DFT results

PBE run on trigonal In2GaAsSb2 [P3m1], +2% uniaxial strain along [1-100], other dimensions held finished: average distance from each atom to its closest neighbor = 2.707 angstrom, smallest first-neighbour distance of antimony = 2.696 angstrom, longest Sb–neighbour distance in the first coordination sphere = 2.891 angstrom
PBE run on KSrLaTeO6 [F-43m], on the lattice of AgSrLaTeO6 finished: average distance from each atom to its closest neighbor = 2.155 angstrom, average distance from the K site to its 6 nearest neighbors = 2.278 angstrom
PBEsol run on tetragonal HfCoNiSi2 [I-4m2], +1.5% biaxial strain in the (100) plane, other dimensions held finished: average distance from each atom to its closest neighbor = 2.376 angstrom, smallest first-neighbour distance of cobalt = 2.251 angstrom, longest Co–neighbour distance in the first coordination sphere = 2.258 angstrom
PBE run on rhombohedral ordered Ge1.5Si1.5N4 [R-3m], +1.5% biaxial strain in the (0001) plane, other dimensions held finished: average distance from each atom to its closest neighbor = 1.872 angstrom, smallest first-neighbour distance of nitrogen = 1.796 angstrom, longest N–neighbour distance in the first coordination sphere = 2.019 angstrom
PBE run on rhombohedral ordered AlP0.75As0.25 [R3m], +4.5% shear strain between [1-100] and [0001] finished: average distance from each atom to its closest neighbor = 2.390 angstrom, smallest first-neighbour distance of aluminum = 2.384 angstrom, longest Al–neighbour distance in the first coordination sphere = 2.475 angstrom
PBEsol run on BaS [Fm-3m], on the lattice of PbS finished: average distance from each atom to its closest neighbor = 2.951 angstrom, average distance from the Ba site to its 6 nearest neighbors = 2.951 angstrom
PBE run on TiSnS2Se2, 2D sheet, +3% biaxial strain in its plane finished: average distance from each atom to its closest neighbor = 2.574 angstrom, distance between the outermost atomic planes = 3.144 angstrom, smallest first-neighbour distance of titanium = 2.476 angstrom, longest Ti–neighbour distance in the first coordination sphere = 2.663 angstrom
PBE run on tetragonal AlNbO4 [P-4m2], on the lattice of ScNbO4 finished: average distance from each atom to its closest neighbor = 1.946 angstrom, average distance from the Al site to its 4 nearest neighbors = 1.954 angstrom
PBEsol run on trigonal In2GaPAs2 [P3m1], +3% uniaxial strain along [0001], other dimensions held finished: average distance from each atom to its closest neighbor = 2.539 angstrom, smallest first-neighbour distance of indium = 2.566 angstrom, longest In–neighbour distance in the first coordination sphere = 2.694 angstrom
PBE+D3(BJ) run on monoclinic TaTi2SnSe8 [P2/m], +3.38% shear strain between [100] and [010] finished: average distance from each atom to its closest neighbor = 2.576 angstrom, smallest first-neighbour distance of tin = 2.685 angstrom, longest Sn–neighbour distance in the first coordination sphere = 2.727 angstrom
PBEsol run on orthorhombic RuWO5 [Amm2], +1.12% shear strain between [010] and [001] finished: average distance from each atom to its closest neighbor = 1.879 angstrom, smallest first-neighbour distance of ruthenium = 1.869 angstrom, longest Ru–neighbour distance in the first coordination sphere = 2.103 angstrom
PBE+D3(BJ) run on trigonal ordered W0.25Mo0.75S0.75Se1.25 [P3m1], +4.5% shear strain between [0001] and [1-100] finished: average distance from each atom to its closest neighbor = 2.474 angstrom, smallest first-neighbour distance of molybdenum = 2.407 angstrom, longest Mo–neighbour distance in the first coordination sphere = 2.525 angstrom
PBEsol run on cubic CsGeI3 [Pm-3m], on the lattice of CsSnI3 finished: average distance from each atom to its closest neighbor = 3.334 angstrom, average distance from the Ge site to its 6 nearest neighbors = 3.079 angstrom
PBEsol run on FeCoNiAl [P4mm], +4.5% shear strain between [100] and [001] finished: average distance from each atom to its closest neighbor = 2.394 angstrom, smallest first-neighbour distance of nickel = 2.418 angstrom, longest Ni–neighbour distance in the first coordination sphere = 2.867 angstrom
PBE run on hexagonal BaTiO3 [P6_3/mmc], -3% biaxial strain in the (0001) plane, other dimensions held finished: average distance from each atom to its closest neighbor = 2.121 angstrom, smallest first-neighbour distance of oxygen = 1.934 angstrom, longest O–neighbour distance in the first coordination sphere = 1.997 angstrom
PBEsol run on tetragonal In6AlAs7 [I-4m2], -4.5% uniaxial strain along [110], other dimensions held finished: average distance from each atom to its closest neighbor = 2.561 angstrom, smallest first-neighbour distance of arsenic = 2.457 angstrom, longest As–neighbour distance in the first coordination sphere = 2.598 angstrom
PBEsol run on Zr3Cl4F2, sheet, -0.75% uniaxial strain in its plane, at right angles to a shortest lattice vector finished: average distance from each atom to its closest neighbor = 2.387 angstrom, distance between the outermost atomic planes = 3.572 angstrom, smallest first-neighbour distance of chlorine = 2.572 angstrom, longest Cl–neighbour distance in the first coordination sphere = 2.585 angstrom, in-plane transverse strain = 0.157 %
PBE+D3(BJ) run on TiPtS2Se2 [P3m1], on the lattice of ZrPtS2Se2 finished: average distance from each atom to its closest neighbor = 2.501 angstrom, average distance from the Ti site to its 6 nearest neighbors = 2.491 angstrom
LDA run on Ni4SiGe3 [Pm], +1.2% shear strain between [001] and [100] finished: average distance from each atom to its closest neighbor = 2.289 angstrom, smallest first-neighbour distance of germanium = 2.287 angstrom, longest Ge–neighbour distance in the first coordination sphere = 2.795 angstrom
PBEsol run on monoclinic FeCoGe2 [P2_1], on the lattice of FeCoSi2 finished: average distance from each atom to its closest neighbor = 2.289 angstrom, average distance from the Ge site to its 13 nearest neighbors = 2.532 angstrom
rev-vdW-DF2 run on trigonal AlBNSb [P3m1], on the lattice of AlBNAs finished: average distance from each atom to its closest neighbor = 2.087 angstrom, average distance from the Sb site to its 9 nearest neighbors = 2.819 angstrom
PBEsol run on PbPS3, sheet finished: average distance from each atom to its closest neighbor = 2.224 angstrom, distance between the outermost atomic planes = 3.353 angstrom, cell parameter a = 6.569 angstrom, first-shell ⟨d⟩ at the S site = 2.035 angstrom
LDA run on rhombohedral MgBi2TiO6 [R3], +1.6% biaxial strain in the (0001) plane, other dimensions held finished: average distance from each atom to its closest neighbor = 2.032 angstrom, smallest first-neighbour distance of oxygen = 1.889 angstrom, longest O–neighbour distance in the first coordination sphere = 2.414 angstrom
PBE run on orthorhombic Cu2FeSnS4 [Fmm2], +3% biaxial strain in the (001) plane, other dimensions held finished: average distance from each atom to its closest neighbor = 2.368 angstrom, smallest first-neighbour distance of iron = 2.334 angstrom, longest Fe–neighbour distance in the first coordination sphere = 2.334 angstrom
r2SCAN run on orthorhombic ordered Cd0.25Zn0.5Hg0.25Se0.5Te0.5 [Cmm2], +6.75% shear strain between [010] and [100] finished: average distance from each atom to its closest neighbor = 2.585 angstrom, smallest first-neighbour distance of cadmium = 2.658 angstrom, longest Cd–neighbour distance in the first coordination sphere = 2.811 angstrom
rev-vdW-DF2 run on monoclinic PbSnSSe [Pm], -3% biaxial strain in the (001) plane, other dimensions held finished: average distance from each atom to its closest neighbor = 2.721 angstrom, smallest first-neighbour distance of lead = 2.823 angstrom, longest Pb–neighbour distance in the first coordination sphere = 3.529 angstrom
LDA run on TaS2, sheet, +3.2% biaxial strain in its plane finished: average distance from each atom to its closest neighbor = 2.465 angstrom, distance between the outermost atomic planes = 2.964 angstrom, smallest first-neighbour distance of tantalum = 2.465 angstrom, longest Ta–neighbour distance in the first coordination sphere = 2.465 angstrom
PBEsol run on hexagonal Cu6ZnGe [P-6m2], +1.6% biaxial strain in the (0001) plane, other dimensions held finished: average distance from each atom to its closest neighbor = 2.581 angstrom, smallest first-neighbour distance of germanium = 2.595 angstrom, longest Ge–neighbour distance in the first coordination sphere = 2.620 angstrom
PBEsol run on cubic LiPtCd2 [Fm-3m], on the lattice of LiPtGa2 finished: average distance from each atom to its closest neighbor = 2.643 angstrom, average distance from the Cd site to its 8 nearest neighbors = 2.643 angstrom
PBE run on CdNiTiTe4, 2D sheet, +0.5% biaxial strain in its plane finished: average distance from each atom to its closest neighbor = 2.757 angstrom, distance between the outermost atomic planes = 10.68 angstrom, smallest first-neighbour distance of titanium = 2.760 angstrom, longest Ti–neighbour distance in the first coordination sphere = 2.890 angstrom
PBEsol run on tetragonal HfO2 [I4_1/amd], on the lattice of TiO2 finished: average distance from each atom to its closest neighbor = 1.923 angstrom, average distance from the Hf site to its 6 nearest neighbors = 1.955 angstrom
PBE run on Tl3SbTe3 [R3m], +1.5% shear strain between [1-100] and [0001] finished: average distance from each atom to its closest neighbor = 3.066 angstrom, smallest first-neighbour distance of antimony = 2.831 angstrom, longest Sb–neighbour distance in the first coordination sphere = 2.832 angstrom